First-principles data

## orthorhombic AuIn4 intermetallic [Ccce], (110) slab, 5.7 Å thick
PBE results
nearest-neighbor distance averaged over all atoms: 2.837 Å
film thickness t from the outermost nuclear positions: 3.362 Å
minimum interatomic distance: 2.781 Å

## monoclinic BiSb3Se4Te2 [Pm], ultrathin sheet, 2 monolayers
PBE+D3(BJ) results
nearest-neighbor distance averaged over all atoms: 2.853 Å
vertical distance between the top and bottom atoms: 16.84 Å
mean interlayer d-spacing: 9.627 Å

## trigonal tantalum titanium carbide Ta2TiC3(10-10) surface [P-3m1], 10.8 Å thick
PBEsol results
nearest-neighbor distance averaged over all atoms: 2.078 Å
film thickness t from the outermost nuclear positions: 9.519 Å
minimum interatomic distance: 2.007 Å

## monoclinic ordered NiCl1.5Br0.5 [C2/m], ultrathin sheet, 2 monolayers
rev-vdW-DF2 results
nearest-neighbor distance averaged over all atoms: 2.408 Å
vertical distance between the top and bottom atoms: 8.919 Å
mean interlayer d-spacing: 5.893 Å

## tetragonal WSi2(110) surface, 6.8 Å thick
PBEsol results
nearest-neighbor distance averaged over all atoms: 2.531 Å
film thickness t from the outermost nuclear positions: 4.632 Å
minimum interatomic distance: 2.501 Å

## hexagonal Lu(11-20) surface [P63/mmc], 7.0 Å thick
PBE results
nearest-neighbor distance averaged over all atoms: 3.319 Å
film thickness t from the outermost nuclear positions: 5.118 Å
minimum interatomic distance: 3.287 Å

## orthorhombic In2GaP2As(010) surface [Imm2], 6.1 Å thick
LDA results
nearest-neighbor distance averaged over all atoms: 2.432 Å
film thickness t from the outermost nuclear positions: 4.323 Å
minimum interatomic distance: 2.376 Å

## ε-Bi2O3(001) surface [Pccn], 11.2 Å thick
PBEsol results
nearest-neighbor distance averaged over all atoms: 2.127 Å
film thickness t from the outermost nuclear positions: 11.43 Å
minimum interatomic distance: 2.077 Å

## InAl2Sb3 [Imm2], (010) surface, 6.7 Å film
r2SCAN results
nearest-neighbor distance averaged over all atoms: 2.698 Å
film thickness t from the outermost nuclear positions: 5.138 Å
minimum interatomic distance: 2.664 Å

## trigonal titanium molybdenum nitride TiMoN2(10-10) surface [P-3m1], 9.7 Å thick
LDA results
nearest-neighbor distance averaged over all atoms: 2.064 Å
film thickness t from the outermost nuclear positions: 8.524 Å
minimum interatomic distance: 1.959 Å

## tetragonal Fe2PCl [P4mm], ultrathin sheet, 1 layer thick
rev-vdW-DF2 results
remark: doubtful
nearest-neighbor distance averaged over all atoms: 2.185 Å
vertical distance between the top and bottom atoms: 2.481 Å
cell parameter a: 3.601 Å

## Na2SO4-V(010) surface, 7.3 Å thick
PBEsol results
nearest-neighbor distance averaged over all atoms: 1.723 Å
film thickness t from the outermost nuclear positions: 6.636 Å
minimum interatomic distance: 1.480 Å

## rhombohedral LiSbO3(11-20) surface [R-3], 5.2 Å thick
r2SCAN results
nearest-neighbor distance averaged over all atoms: 1.936 Å
film thickness t from the outermost nuclear positions: 4.594 Å
minimum interatomic distance: 1.861 Å

## calcium aluminum silicide CaAl2Si2, (11-20)-oriented film, ~8 Å thick, outermost Ca replaced by Li
PBEsol results
nearest-neighbor distance averaged over all atoms: 2.558 Å
vertical distance between the top and bottom atoms: 6.479 Å
minimum distance d_min from a substitution site to any atom in the rest of the slab: 2.705 Å

## tetragonal LaCo2GeSi(100) surface [I4mm], 4.0 Å thick
PBE results
nearest-neighbor distance averaged over all atoms: 2.373 Å
film thickness t from the outermost nuclear positions: 2.998 Å
minimum interatomic distance: 2.274 Å

## orthorhombic ordered TaAs0.5P0.5(010) surface [Imm2], 5.1 Å thick
PBEsol results
nearest-neighbor distance averaged over all atoms: 2.506 Å
film thickness t from the outermost nuclear positions: 3.385 Å
minimum interatomic distance: 2.447 Å

## B2 CoFe(110) surface [Pm-3m], 11.9 Å thick
PBEsol results
nearest-neighbor distance averaged over all atoms: 2.394 Å
film thickness t from the outermost nuclear positions: 9.967 Å
minimum interatomic distance: 2.328 Å

## rhombohedral NbVCO(11-20) surface [R3m], 6.1 Å thick
r2SCAN results
nearest-neighbor distance averaged over all atoms: 1.981 Å
film thickness t from the outermost nuclear positions: 4.890 Å
minimum interatomic distance: 1.918 Å

## hcp Ru [P63/mmc], (10-10) surface, 11.6 Å film
PBEsol results
nearest-neighbor distance averaged over all atoms: 2.609 Å
film thickness t from the outermost nuclear positions: 9.889 Å
minimum interatomic distance: 2.590 Å

## monoclinic MoSTe [Cm], ultrathin sheet, 3 monolayers
PBE+D3(BJ) results
nearest-neighbor distance averaged over all atoms: 2.502 Å
vertical distance between the top and bottom atoms: 17.11 Å
mean interlayer d-spacing: 6.689 Å

## cubic HgTe(110) surface [F-43m], 9.4 Å thick
PBE results
nearest-neighbor distance averaged over all atoms: 2.807 Å
film thickness t from the outermost nuclear positions: 7.560 Å
minimum interatomic distance: 2.801 Å

## marcasite CrSb2(001) surface, 6.3 Å thick
PBEsol results
remark: not the ground state
nearest-neighbor distance averaged over all atoms: 2.624 Å
film thickness t from the outermost nuclear positions: 5.073 Å
minimum interatomic distance: 2.615 Å

## rhombohedral GeBiSbSe4 [R3m], ultrathin sheet, 2 monolayers
rev-vdW-DF2 results
nearest-neighbor distance averaged over all atoms: 2.812 Å
vertical distance between the top and bottom atoms: 23.71 Å
mean interlayer d-spacing: 13.16 Å

## 2H-WSSe [P63mc], ultrathin sheet, 2 monolayers
r2SCAN+D3(BJ) results
nearest-neighbor distance averaged over all atoms: 2.451 Å
vertical distance between the top and bottom atoms: 9.627 Å
mean interlayer d-spacing: 6.398 Å

## orthorhombic TaW intermetallic [Cmmm], (100) slab, 8.0 Å thick
PBEsol results
nearest-neighbor distance averaged over all atoms: 2.668 Å
film thickness t from the outermost nuclear positions: 6.247 Å
minimum interatomic distance: 2.609 Å

## anti-NiAs-type NbN(10-10) surface, 7.7 Å thick
PBEsol results
nearest-neighbor distance averaged over all atoms: 2.137 Å
film thickness t from the outermost nuclear positions: 6.405 Å
minimum interatomic distance: 2.110 Å

## PtNiSi2 [Pmn21], (100) surface, 5.3 Å film
PBEsol results
nearest-neighbor distance averaged over all atoms: 2.289 Å
film thickness t from the outermost nuclear positions: 3.376 Å
minimum interatomic distance: 2.229 Å

## Pd2Ni5 [C2/m], (100) surface, 4.2 Å film
LDA results
nearest-neighbor distance averaged over all atoms: 2.367 Å
film thickness t from the outermost nuclear positions: 3.150 Å
minimum interatomic distance: 2.297 Å

## orthorhombic Fe5Co intermetallic [Cmmm], (010) slab, 6.0 Å thick
PBEsol results
nearest-neighbor distance averaged over all atoms: 2.413 Å
film thickness t from the outermost nuclear positions: 3.961 Å
minimum interatomic distance: 2.405 Å

## rhombohedral zirconium nitride Zr3N2(0001) surface [R-3c], 5.2 Å thick
PBE results
nearest-neighbor distance averaged over all atoms: 2.108 Å
film thickness t from the outermost nuclear positions: 4.307 Å
minimum interatomic distance: 2.066 Å

## MgAgSb [F-43m], (110) surface, 6.9 Å film
PBEsol results
nearest-neighbor distance averaged over all atoms: 2.739 Å
film thickness t from the outermost nuclear positions: 4.989 Å
minimum interatomic distance: 2.647 Å

## wurtzite CuI(10-10) surface, 7.3 Å thick
PBEsol results
nearest-neighbor distance averaged over all atoms: 2.514 Å
film thickness t from the outermost nuclear positions: 5.130 Å
minimum interatomic distance: 2.480 Å